Q: What does r²SCAN give for the (100) surface of Sc4RuPt3 (P4/mmm) (ending in 4 Sc over RuPt3 and, on the other side, ending in RuPt3 over 4 Sc)?
A: The average surface formation energy is 2.18 J/m^2 and the mean tensile surface stress averaged over in-plane directions is 1.5 N/m.

Task: estimate the r²SCAN+U result for the (11-20) surface of Sc3MoO6 (R-3) (ending in O over 2 Sc and, on the other side, ending in O over Sc).
Answer: average surface formation energy 1.58 J/m^2, offset of occupied surface levels above the VB edge 1.47 eV, E$_{CBM}$ − E$_{SS}$ (lowest unoccupied surface state) 0.72 eV and mean tensile surface stress averaged over in-plane directions 0.8 N/m

Task: estimate the r²SCAN+rVV10 result for the (001) BaLa$_{2}$Te$_{4}$ surface (Cmcm, orthorhombic) (terminated by Te over La and, on the other side, terminated by BaTe over Te).
Answer: average surface formation energy 0.49 J/m^2, offset of occupied surface levels above the VB edge 0.21 eV and mean tensile surface stress averaged over in-plane directions -0.3 N/m

Q: What does r²SCAN give for the (001) La$_{5}$Ag$_{4}$Zn surface (P4/mmm, tetragonal) (terminated by Ag over La, Ag, La, Ag, La and Ag and, on the other side, terminated by La over Zn)?
A: The average surface formation energy is 0.99 J/m^2 and the mean tensile surface stress averaged over in-plane directions is 0.5 N/m.

Q: What does r²SCAN give for the (111) ScHfGe$_{2}$ surface (Amm2, orthorhombic) (terminated by Ge over Hf and, on the other side, terminated by Ge over Sc)?
A: The average surface formation energy is 1.18 J/m^2 and the mean tensile surface stress averaged over in-plane directions is 2.3 N/m.

Q: What does r²SCAN give for the (100) LaPtGa$_{2}$Al$_{4}$ surface (P4/mmm, tetragonal) (terminated by LaPtAl$_{2}$ over Ga$_{2}$Al$_{2}$ and, on the other side, terminated by Ga$_{2}$Al$_{2}$ over LaPtAl$_{2}$)?
A: The average surface formation energy is 1.34 J/m^2 and the mean tensile surface stress averaged over in-plane directions is 1.8 N/m.

Q: What does r²SCAN give for the (101) yttrium platinum borocarbide surface (I4/mmm, tetragonal) (terminated by Pt over B and, on the other side, terminated by Y over Pt)?
A: The average surface formation energy is 1.92 J/m^2 and the mean tensile surface stress averaged over in-plane directions is 1.3 N/m.

Q: What does r²SCAN+rVV10 give for the (001) surface of C14H12CdN8S2 (P-1) (ending in S over C and, on the other side, ending in H over N)?
A: The average surface formation energy is 0.23 J/m^2 and the mean tensile surface stress averaged over in-plane directions is 0.1 N/m.

Task: estimate the r²SCAN result for the (112) surface of Ag2HgGeS4 (I-42m) (ending in S over Ag2HgGe and, on the other side, ending in 3 S over Ag2HgGe).
Answer: average surface formation energy 0.40 J/m^2, offset of occupied surface levels above the VB edge 0.19 eV and mean tensile surface stress averaged over in-plane directions 0.1 N/m

Task: estimate the r²SCAN result for NdAg₂Ge₂(101) (I4/mmm) (outermost layer Ag, subsurface Ge and, on the other side, outermost layer Nd, subsurface Ag).
Answer: average surface formation energy 1.23 J/m^2 and mean tensile surface stress averaged over in-plane directions 0.5 N/m

Q: What does r²SCAN give for the (100) perovskite MgNi$_{3}$C surface (terminated by MgNi over Ni$_{2}$C and, on the other side, terminated by Ni$_{2}$C over MgNi)?
A: The average surface formation energy is 1.73 J/m^2 and the mean tensile surface stress averaged over in-plane directions is 3.3 N/m.

Q: What does r²SCAN give for the (01-15) BaNi$_{4}$O$_{8}$ surface (R-3m, rhombohedral) (terminated by 2 O over 2 Ni and, on the other side, terminated by 2 O over BaNi$_{2}$)?
A: The average surface formation energy is 0.73 J/m^2 and the mean tensile surface stress averaged over in-plane directions is 1.4 N/m.

Q: What does r²SCAN give for the (101) surface of Sr3Al2Sn2 (Immm) (ending in Al over Al and, on the other side, ending in Sr over Sn)?
A: The average surface formation energy is 0.87 J/m^2 and the mean tensile surface stress averaged over in-plane directions is 0.7 N/m.

Q: What does r²SCAN give for the (20-1) surface of TiNb5C5 (C2/m) (ending in TiNb2C3 over Nb3C2 and, on the other side, ending in Nb3C2 over TiNb2C3)?
A: The average surface formation energy is 1.93 J/m^2 and the mean tensile surface stress averaged over in-plane directions is 3.5 N/m.

Q: What does r²SCAN give for the (10-10) surface of EuZnGe (P63/mmc) (ending in 2 Eu over ZnGe and, on the other side, ending in ZnGe over ZnGe)?
A: The average surface formation energy is 1.26 J/m^2 and the mean tensile surface stress averaged over in-plane directions is 0.7 N/m.

Task: estimate the r²SCAN result for the (110) diarsenic pentoxide surface (P4$_{1}$2$_{1}$2, tetragonal) (terminated by 2 O (out of AsO$_{2}$) over As (out of AsO$_{2}$) and 2 O).
Answer: average surface formation energy 1.12 J/m^2 and mean tensile surface stress averaged over in-plane directions -0.7 N/m

Task: estimate the r²SCAN result for the (11-20) surface of ZrTi3Sb4 (R3) (ending in Sb over TiSb and, on the other side, ending in Sb over ZrSb).
Answer: average surface formation energy 1.07 J/m^2 and mean tensile surface stress averaged over in-plane directions 2.2 N/m

Task: estimate the r²SCAN result for the (20-1) Sc$_{2}$Mn$_{3}$Ru surface (C2/m, monoclinic) (terminated by Sc over Mn and, on the other side, terminated by Mn$_{2}$Ru over Sc).
Answer: average surface formation energy 1.87 J/m^2 and mean tensile surface stress averaged over in-plane directions 0.1 N/m

Task: estimate the r²SCAN result for the (001) surface of HfZrAu (I4mm) (ending in half a plane of Au over Zr and, on the other side, ending in half a plane of Au over Hf).
Answer: average surface formation energy 1.56 J/m^2 and mean tensile surface stress averaged over in-plane directions 2.3 N/m

Task: estimate the r²SCAN result for the (100) MgHf$_{2}$Zn$_{3}$ surface (P4/mmm, tetragonal) (terminated by MgHf$_{2}$ over 3 Zn and, on the other side, terminated by 3 Zn over MgHf$_{2}$).
Answer: average surface formation energy 1.72 J/m^2 and mean tensile surface stress averaged over in-plane directions 1.8 N/m

Q: What does r²SCAN give for the (110) Np$_{2}$Co$_{2}$In surface (P4/mbm, tetragonal) (terminated by Np over 2 In and, on the other side, terminated by Co over Np$_{2}$Co$_{2}$)?
A: The average surface formation energy is 1.37 J/m^2 and the mean tensile surface stress averaged over in-plane directions is -0.2 N/m.

Q: What does r²SCAN give for the (001) Y$_{2}$Rh$_{2}$CuSi$_{3}$ surface (Amm2, orthorhombic) (terminated by Cu over Si and, on the other side, terminated by Y over Si, 2 Rh, Si, Y and Si)?
A: The average surface formation energy is 1.73 J/m^2 and the mean tensile surface stress averaged over in-plane directions is 0.3 N/m.

Task: estimate the r²SCAN result for the (100) Zn$_{4}$SeS$_{3}$ surface (P-43m, cubic) (terminated by a half-occupied layer of Zn over 2 S and, on the other side, terminated by a half-occupied layer of Zn over SeS).
Answer: average surface formation energy 0.72 J/m^2 and mean tensile surface stress averaged over in-plane directions -0.3 N/m

Task: estimate the r²SCAN result for the (101) surface of MnFe4B2P (I4/mcm) (ending in P over Fe and, on the other side, ending in Fe over B).
Answer: average surface formation energy 2.39 J/m^2 and mean tensile surface stress averaged over in-plane directions 1.9 N/m

Q: What does r²SCAN give for the (100) surface of Ti2Co6B (Fm-3m) (ending in half a plane of Co over 2 Ti and, on the other side, ending in half a plane of Co over Co4B)?
A: The average surface formation energy is 2.88 J/m^2 and the mean tensile surface stress averaged over in-plane directions is 1.8 N/m.

Q: What does r²SCAN give for the (100) C15 TaCo$_{2}$ surface (Fd-3m, cubic) (terminated by Ta over 2 Co and, on the other side, terminated by 2 Co over Ta)?
A: The average surface formation energy is 2.95 J/m^2 and the mean tensile surface stress averaged over in-plane directions is 2.1 N/m.

Q: What does r²SCAN give for the (011) Y$_{3}$Ag$_{2}$Zn$_{9}$ surface (Immm, orthorhombic) (terminated by Zn over Zn and YAgZn and, on the other side, terminated by Zn over YAgZn)?
A: The average surface formation energy is 1.26 J/m^2 and the mean tensile surface stress averaged over in-plane directions is 0.6 N/m.

Q: What does r²SCAN give for the (100) Heusler Pd$_{2}$HfAl surface (Fm-3m, cubic) (terminated by 2 Pd over HfAl and, on the other side, terminated by HfAl over 2 Pd)?
A: The average surface formation energy is 2.01 J/m^2 and the mean tensile surface stress averaged over in-plane directions is 2.9 N/m.

Q: What does r²SCAN give for the (101) TaNb$_{2}$Ir surface (P4$_{2}$/mmc, tetragonal) (terminated by 2 Nb over TaNb and, on the other side, terminated by TaNb over 2 Ir)?
A: The average surface formation energy is 3.09 J/m^2 and the mean tensile surface stress averaged over in-plane directions is 2.5 N/m.

Q: What does r²SCAN give for the (100) HfZr$_{2}$Si$_{2}$ surface (P4/mbm, tetragonal) (terminated by Hf over Si and, on the other side, terminated by Si over Zr)?
A: The average surface formation energy is 2.20 J/m^2 and the mean tensile surface stress averaged over in-plane directions is 1.7 N/m.

Task: estimate the r²SCAN result for the (10-11) Ba$_{6}$SrZr(BO$_{3}$)$_{6}$ surface (R-3, rhombohedral) (terminated by Ba over 2 O and, on the other side, terminated by BO over SrO$_{2}$).
Answer: average surface formation energy 0.83 J/m^2, offset of occupied surface levels above the VB edge 0.60 eV and mean tensile surface stress averaged over in-plane directions -0.1 N/m

Task: estimate the r²SCAN result for the (101) surface of YPd2GeSi (I4mm) (ending in Y over Pd and, on the other side, ending in Pd over Si).
Answer: average surface formation energy 1.51 J/m^2 and mean tensile surface stress averaged over in-plane directions 0.6 N/m